Calculated properties

Formula & Symmetry & System & Method & Calculated smallest direct gap [eV] \\
\hline
BaAl$_2$TiO$_6$ & R32, #155 & - & PBE & 1.686 \\
KLaZr$_2$O$_6$ & Amm2, #38 & - & PBE & 3.591 \\
BaTiO$_2$S & Pmm2, #25 & -1.6% equibiaxial strain in (010) & PBE & 1.465 \\
Zn$_2$SO & Cm, #8 & [001]–[100] shear strain: +3% & WC & 1.182 \\